Computed values

Crystal & System & Functional & Remark & Result \\
\hline
unsupported 8-cation-layer (011) slab cleaved from ferroelectric o-HfO$_{2}$ (Pca21) & c as the polar axis, 1 surface oxygen exchanged one-for-one for NH on each side per 37 Å² cell & r²SCAN+rVV10 & not checked against measurements; it may have no barrier to the lower form; only metastable & avg. bond length (cation layer no. 1 from the +P surface) 2.081 Å; avg. bond length (cation layer no. 2 from the +P surface) 2.136 Å; avg. bond length (cation layer no. 3 from the +P surface) 2.114 Å; avg. bond length (cation layer no. 4 from the +P surface) 2.103 Å; avg. bond length (cation layer no. 5 from the +P surface) 2.112 Å; avg. bond length (cation layer no. 6 from the +P surface) 2.134 Å \\
unsupported 5-cation-layer (111) slab cleaved from ferroelectric o-ZrO$_{2}$ (Pca21) & c as the polar axis, 4 surface oxygen exchanged one-for-one for NH on each side per 46 Å² cell & r²SCAN+rVV10 & not checked against measurements & avg. bond length (cation layer no. 1 from the +P surface) 2.157 Å; avg. bond length (cation layer no. 2 from the +P surface) 2.144 Å; avg. bond length (cation layer no. 3 from the +P surface) 2.139 Å; avg. bond length (cation layer no. 4 from the +P surface) 2.157 Å; avg. bond length (cation layer no. 5 from the +P surface) 2.154 Å \\
free-standing Hf$_{0.5}$Zr$_{0.5}$O$_{2}$ slab (parent phase: antipolar orthorhombic Pbca, orientation: (010), cation layers: 6) & indices in the a, b, c = 10.0, 5.2, 5.1 Å setting, Hf/Zr alternating plane by plane, adsorbate-free & r²SCAN+rVV10 & not checked against measurements & ⟨d$_{bond}$⟩ in cation layer 1 from the higher-E$_{vac}$ face 2.050 Å; ⟨d$_{bond}$⟩ in cation layer 2 from the higher-E$_{vac}$ face 2.134 Å; ⟨d$_{bond}$⟩ in cation layer 3 from the higher-E$_{vac}$ face 2.140 Å; ⟨d$_{bond}$⟩ in cation layer 4 from the higher-E$_{vac}$ face 2.140 Å; ⟨d$_{bond}$⟩ in cation layer 5 from the higher-E$_{vac}$ face 2.132 Å; ⟨d$_{bond}$⟩ in cation layer 6 from the higher-E$_{vac}$ face 2.062 Å \\